When Y2Re4SiGeC2 [Amm2, No. 38] is calculated with PET-OMat-S (machine-learned potential) (remark: doubtful: the cell and its end members may not have kept one structure), the ΔH_mix relative to YRe2SiC (Cmcm) and YRe2GeC (Cmcm) is -1.156 meV/atom.